First-principles data

With PBEsol, we obtain for ordered InP0.75As0.25 (P-43m, no. 215) an E_form of -0.20 eV per atom. Calculations on RuO2 (P42/mnm) (-2.25% biaxial strain in the (001) plane) with r²SCAN yield a DOS near EF (about ±0.2 eV) of 0.473 states/eV per atom, a strain energy Es of 15.45 meV per atom and an avg. in-plane stress (+ = tension) of -11.02 GPa. Calculations on Ga1 Pt1 Rh1 Zn1 (Pmmm, no. 47) with BLYP yield an E_form of -0.50 eV per atom. With HSE06, we obtain for Ga1 Na1 O2 (I-42d, no. 122) (-1% biaxial strain in the (100) plane) a calculated VBM–CBM gap of 4.54 eV. Calculations on NaLuPo2 (R-3m) (+2.4% uniaxial strain along [11-20], other dimensions held) with PBEsol yield a min. optical phonon freq. at Γ (imag. as negative) of 66.69 cm⁻¹. With r2SCAN+SOC, we obtain for Al3 Ru2 Zn1 (Cmmm, no. 65) an E_form of -0.58 eV per atom. With MACE-MPA-0 (machine-learned potential), we obtain for Ni1 Te1 Zn1 (P4/nmm, no. 129) a min. optical phonon freq. at Γ (imag. as negative) of -45.10 cm⁻¹. With r²SCAN, we obtain for Au1 P2 (P2_1/c, no. 14) an average Au-site bond length (5 nearest neighbors) of 2.689 Å.